Calculated properties

bare (001)-oriented monoclinic HfO2 surface, ordered monolayer of the carboxylic acid C7H6O2 (R-COOH → RCOO* + H*, R = phenyl, H* on a surface anion) by r2SCAN+rVV10 on rev-vdW-DF2 geometries (remark: this kind of calculation missed its lab check; at one density or more, includes a rearrangement of the surface) -> surface density that minimises the energy per molecule, of the two values 2.53 and 3.79 2.53 molecules/nm²
bare Cu(111), ordered monolayer of the thiol C6H6S (R-SH → RS* + ½ H2, R = phenyl) by rev-vdW-DF2 (remark: this kind of calculation missed its lab check; without the metal adatoms that real thiolates bind) -> optimal packing density among 3.64, 4.55 and 5.21 (lowest energy per molecule) 3.64 molecules/nm²